DFT results

* tetragonal In$_2$GaAl$_2$P$_5$ (indium gallium aluminum phosphide) [I$\bar{4}$m2, no. 119]: r2SCAN meta-GGA total (electronic + ionic) dielectric constant 11.1